{"compound": "the reaction CO* → C* + O* on Mo(110) precovered with 6.2 I per nm²", "system": "1.12 nm² cell", "method": "optB88-vdW//rev-vdW-DF2", "remark": "not checked against measurements", "energy change of the surface reaction, each species adsorbed on its own [eV]": -1.25}
{"compound": "hydroxylated (101) face of α-cristobalite (SiO2) bearing 4.9 Q³ silanols per nm²", "system": "etch step (*O)3Si(CH3) + OH(g) → (*O)3Si(CH2•) + H2O(g) (OH• taking H), simulation cell of 1.63 nm²", "method": "HSE06-D3(BJ)//r2SCAN+rVV10", "remark": "this method missed its lab check on barriers; a barrierless path may exist; semilocal DFT tends to lower or remove radicals' barriers", "activation energy E_a with respect to the adsorbed reactant state [eV]": 0.05, "E(TS) − E(separated reactants) [eV]": -0.44, "reverse activation barrier with respect to the adsorbed final state [eV]": 0.84, "overall energy barrier (largest increase from any state to a subsequent one, including desorption) [eV]": 0.62}
{"compound": "chlorinated (-111)-oriented slab of monoclinic HfO2 with 9.2 × 10¹⁴ chlorine atoms per cm²", "system": "ligand transfer Cl* + Hacac → acac* + HCl, which hands acac to a top Hf atom (originally bonded to 4 O and 3 Cl), surface area of 1.31 nm² per cell", "method": "HSE06-D3(BJ)//r2SCAN+rVV10", "remark": "not checked against measurements; a far lower form of the product probably exists; includes the strain of a crowded layer", "net reaction energy including product desorption, relative to the separated reactants [eV]": 0.30, "ΔE from separated reactants to adsorbed products, prior to desorption [eV]": -0.11, "energy change on desorption of the gaseous product [eV]": 0.41}
{"compound": "a shorted capacitor of wurtzite Al0.67Sc0.33N (0001) between Ti-ended TiN(111) electrodes", "system": "8 cation planes thick, ordered alloy with zigzag chains of the rarer cation, rock-salt TiN strained to fit the film, abrupt single-domain model, polarized from bottom to top, with one added H atom in the layer of cation plane 6 from the bottom, one per 55 Å², neutral cell", "method": "PBEsol with a finer k-mesh on r2SCAN+rVV10 geometries", "remark": "not checked against measurements; the electrode is strained by up to 5.6%", "incorporation energy of the added H relative to H2 at 0 K, uncorrected [eV]": 0.98}
{"compound": "monoclinic gallium sesquioxide", "system": "Al-for-Ga substitution next to a Fe-for-Ga substitution, charge +1, spin 2, on the Ga site with 6 O at a mean 2.00 Å and the Ga site with 6 O at a mean 2.00 Å, about C1 symmetry, nucleus: Al with 6 O at 1.87 to 1.99 Å, part of the defect, 3.07 Å from the atom with the most spin", "method": "hybrid DFT (HSE06)", "remark": "the ground state is unsure; the isotropic part lacks core polarization", "²⁷Al isotropic hyperfine coupling constant [MHz]": 1.63, "b(²⁷Al) = (A_∥ − A_iso)/2 [MHz]": 0.77}
{"compound": "AlH(CH3)2* dissociation to Al(CH3)2* and H* on the Al/Ir-terminated IrAl(110) surface at a preadsorbed Cl coverage of 7.8 nm⁻²", "system": "in-plane cell area 1.02 nm²", "method": "harmonic transition-state theory on RPBE//rev-vdW-DF2", "remark": "the saddle has no imaginary mode on a rigid slab; the layer rearranges into a higher form than its reference, and a lower one may exist; the saddle is mainly another motion than the bond's breaking", "300 °C reverse rate constant per site at unit coverages, log10(k/s⁻¹)": 2.2}
{"compound": "lone W ad-atom on Ta(100)", "method": "transition-state theory on PBEsol with r2SCAN+rVV10's prefactor", "remark": "the same calculation in r2SCAN+rVV10 missed its lab check on barriers", "per-path rate constant for hopping in the lowest-barrier direction at 25 °C [s⁻¹]": 4.7e-15, "per-path rate constant for hopping in the lowest-barrier direction at 100 °C [s⁻¹]": 1.1e-09, "per-path rate constant for hopping in the lowest-barrier direction at 250 °C [s⁻¹]": 0.0016, "per-path rate constant for hopping in the lowest-barrier direction at 400 °C [s⁻¹]": 3.9}
{"compound": "[Au(C2HO4)(H2O)3]²⁺ in aqueous solution", "system": "square planar, singlet, ligand bound by 1 carboxyl O, protonated at carboxyl O; ligand, in any protonation state: oxalate", "method": "ωB97M-V/SMD//B3LYP-D4 with 12 explicit outer waters", "remark": "a species may have a lower form", "net intrinsic atomic orbital charge of the outer-sphere water molecules [e]": 0.93}
{"compound": "unpassivated Ge(100) p(2×2) surface with buckled dimers", "system": "reaction InMe2* → InMe* + Me* (further dissociation; following InMe3 → InMe2* + Me*; the grafted In is bonded to two Ge of the surface), A = 1.28 nm² per surface cell", "method": "transition-state theory on HSE06-D3(BJ)//r2SCAN+rVV10", "remark": "not checked against measurements", "log10 of the rate coefficient for crossing the barrier, in s⁻¹, at 100 °C": 8.2, "log10 of the rate coefficient for crossing the barrier, in s⁻¹, at 200 °C": 9.1, "log10 of the rate coefficient for crossing the barrier, in s⁻¹, at 300 °C": 9.8, "log10 of the rate coefficient for crossing the barrier, in s⁻¹, at 400 °C": 10.2}
{"compound": "amorphous In-Zn oxide (In:Zn = 5:1)", "system": "O atom (bonded to 4 In; 3.55 Å from the defect) (the higher in shift of 2 such) at interstitial H (charge -1; as H on metal; nearest metals In at 1.8 Å, Zn at 1.9 Å, In at 2.8 Å, Zn at 2.9 Å and In at 2.9 Å)", "method": "DFT (r2SCAN)", "remark": "not checked against measurements; a learned potential made the glass; usually not the lowest form at this charge; without the cell's charged background, about 0.2 eV higher per unit of positive charge; with the core hole its sign may differ", "initial-state O 1s core-level shift (CLS) from the mean O binding energy in the defect-free film [eV]": 0.22, "change in the atom's initial-state O 1s binding energy on introducing the defect [eV]": -0.29}
{"compound": "thermal ALD of Rh on Rh(111) from RhH(PF3)4, then O2, then CH3OH", "system": "doses: 10 Pa for 2 s then 100 Pa for 10 s then 100 Pa for 10 s, with 5 s purges", "method": "a mean-field microkinetic model on rev-vdW-DF2 (worse than guessing on published processes)", "remark": "this model missed its lab check; self-limited growth; the precursor alone deposits more if its residues can form a compound; growth that counts as self-limited may still rise with the dose", "net per-cycle Rh growth at 200 °C [atoms/nm²]": 1.7}
{"compound": "fluorinated bixbyite Y2O3(111) at a bridging F coverage of 3.1 nm⁻²", "system": "surface Y atom (bonded to 5 O, and to O of the adsorbate; 1.4 Å below the adsorbate-free surface's top heavy atom; one of 3 alike) beside reacted HCOOH (split into CHO2 (on Y) and H (on O)), adsorbed at an areal density of 0.52/nm²", "method": "HSE06 ΔSCF on r2SCAN+rVV10 geometries", "remark": "its lab check passed, but had no case like this; other products may be lower; less sure for a transition metal in a compound", "Y 3d5/2 core-level shift with respect to the substrate line [eV]": 0.61}
{"compound": "diamond cubic elemental silicon", "space_group": "No. 227", "system": "substitutional C impurity next to a substitutional Sb impurity, spin-polarized, total moment 0 μB at charge state +1 and 1 μB at charge state 0", "method": "r2SCAN + one-dimensional multiphonon theory with HSE06 coupling", "remark": "the pair isn't bound at some charges; from an extrapolated curve; near or past the s-wave limit, so it only shows fast capture; such values missed their lab check badly, and real capture can be far faster", "direct NMP electron capture cross section, 300 K, charge state +1 [cm²]": 5.2e-13}
{"compound": "α-Al2O3", "space_group": "R-3c", "system": "F on O's site next to La on Al's site, charge 0, spin 1/2, about C1 symmetry, nucleus: F with 1 Al at 1.75 Å and 1 La at 2.22 Å, part of the defect, 2.72 Å from the atom with the most spin", "method": "r2SCAN on HSE06 geometries", "remark": "this charge is never the stable one", "N↑ − N↓ in the atom's Voronoi cell [electrons]": 0.123}
{"compound": "gallium zinc oxide (amorphous, 5 Ga per 1 Zn)", "system": "O atom (bonded to 2 Ga; 2.83 Å from the defect) at interstitial H (charge -1; as H on metal; nearest metals Ga at 1.5 Å, Ga at 2.7 Å, Ga at 2.8 Å, Ga at 3.2 Å and Zn at 3.4 Å)", "method": "HSE06 on r2SCAN geometries", "remark": "such values missed their lab check; a learned potential made the glass; usually not the lowest form at this charge", "¹⁷O quadrupolar coupling constant C_Q [MHz]": 5.37}
{"compound": "indium zinc oxide (amorphous, 1 In per 3 Zn)", "system": "Zn atom (bonded to 4 O at 1.92 to 2.02 Å) (the higher in coupling of 2 such), pristine, quenched model 6", "method": "DFT (r2SCAN)", "remark": "such values missed their lab check; a learned potential made the glass; the sign means little, as η is near 1", "C_Q (e²qQ/h) of ⁶⁷Zn [MHz]": 12.1, "asymmetry parameter η of the electric field gradient tensor": 0.93}
{"compound": "gas-phase protolysis Rh(C2H4)2(acac) + HBr → Rh(C2H4)2Br + Hacac", "system": "Hacac: acetylacetone (enol), acac: acetylacetonate", "method": "ωB97M-V//ωB97X-D3(BJ)", "remark": "this method missed its lab check on transition metals' reaction enthalpies", "298 K reaction enthalpy [kJ/mol]": 41.9, "reaction free energy ΔG at 100 °C and 1 bar [kJ/mol]": 21.0, "reaction free energy ΔG at 200 °C and 1 bar [kJ/mol]": 15.4, "reaction free energy ΔG at 300 °C and 1 bar [kJ/mol]": 9.9, "reaction free energy ΔG at 400 °C and 1 bar [kJ/mol]": 4.6}
{"compound": "4H-carborundum", "system": "S-for-C substitution next to F at an interstitial site, ground-state configuration in each charge state", "method": "DFT (r2SCAN)", "remark": "not checked against measurements", "relaxation volume ΔV_rel of the 0 charge state [Å³]": 18.0, "slope of the defect formation energy versus biaxial strain in the (001) plane (tensile positive) for charge state 0 [meV/%]": -456, "dE_f/dε for uniaxial stress ∥ [100] (ε > 0 in tension, q = 0, min. over orientations) [meV/%]": -184, "strain derivative of the defect formation energy for uniaxial stress along [100] (tensile strain positive), charge state 0, maximum over defect orientations [meV/%]": -180}
{"compound": "bond-breaking step that turns adsorbed SiHI2 into adsorbed SiI2 plus hydrogen adatom on Si/Ti-terminated Ti5Si3(0001)", "method": "RPBE//rev-vdW-DF2", "remark": "the program warned about an electronic state", "activation energy from the adsorbed reactant [eV]": 0.47}
{"compound": "interstitial oxygen near the interface between amorphous HfO2 and monolayer WS2", "system": "on the a-HfO2 side, 3.7 Å from interface 2, bonds to Hf: 2 at charge 0, 4 at charge -2", "method": "HSE06+D3(BJ)", "remark": "one site in one model; a metastable level; includes a wider rearrangement of the stack; its depth differs with its charge; this method missed its lab check", "thermodynamic charge transition level ε(-1/-2) relative to the valence band maximum of monolayer WS2 [eV]": 0.10, "E_C − ε(-1/-2) for monolayer WS2 [eV]": 1.97, "thermodynamic charge-state transition energy (-1/-2) measured from the valence band top of amorphous HfO2 [eV]": 1.39, "energy from the -1/-2 transition level up to the amorphous HfO2 CBM [eV]": 4.16}
{"compound": "a-InGaZnO (In:Ga:Zn = 1:2:1)", "system": "mean spectrum of 8 random O atoms, melt-quench model no. 6, without defects, 1 eV smearing, energy calibration from the experimental ZnO peak position", "method": "r2SCAN with a full core hole", "remark": "not checked against measurements; a learned potential made the glass", "σ_peak of the O K-edge absorption (single peak) [Mb]": 1.00}
{"compound": "a C dangling bond (backed by three C) with added H near the interface of SiO2 on diamond(111)", "system": "0.9 Å into the diamond from interface 2", "method": "hybrid DFT (HSE06)", "remark": "one site in one model", "total spin moment in charge state 0 [μB]": 0.00}
{"compound": "Cu", "space_group": "Fm-3m", "system": "randomly placed Mo atoms on Cu sites, 12.0 per 100 lattice sites, begun with parallel moments, atoms at rest, averaged over directions", "method": "LDA + Kubo-Greenwood on PBEsol geometries", "remark": "relaxed without spin", "single-spin-channel residual resistivity ρ_0 (spin parallel to the initial magnetisation) [micro-ohm cm]": 270, "residual electrical resistivity of the down-spin subband alone (initial moments taken as spin up) [micro-ohm cm]": 270}
{"compound": "rock-salt magnesium monoxide", "system": "Ga-for-Mg substitution next to an O vacancy, charge 0, spin 1/2, about C4v symmetry, nucleus: Mg with 5 O at 2.06 to 2.11 Å, 4.03 Å from the atom with the most spin", "method": "PBEsol on HSE06 geometries", "remark": "the isotropic part lacks core polarization", "A_iso(²⁵Mg) [MHz]": -40.7, "anisotropic ²⁵Mg hyperfine coupling constant b (A∥ = a + 2b) [MHz]": -2.17}